First-principles data

Calculations on a vacuum-separated HfO2 (100) slab containing 5 cation layers and constructed from the monoclinic structure (space group P21/c) (zero adsorbate coverage) with r²SCAN+rVV10 (remark: not checked against measurements) yield a surface energy (mean of both faces) of 2.4 J/m², an energy relative to the bulk monoclinic (P21/c) phase of 824.1 meV per cation and a magnitude of the difference between its faces' vacuum levels of 0.25 eV. With one-shot HSE06 on r²SCAN+rVV10 orbitals and geometries, we obtain for a freestanding ZrO2 membrane with (110) faces and 4 cation layers, derived from the tetragonal P42/nmc polymorph (Miller indices referred to a 3.6 × 3.6 × 5.2 Å cell, clean surface, symmetry-constrained) (remark: not checked against measurements; keeps its phase only while its symmetry is held) a surface energy (mean of both faces) of 2.0 J/m² and an energy relative to the bulk monoclinic (P21/c) phase of 924.7 meV per cation.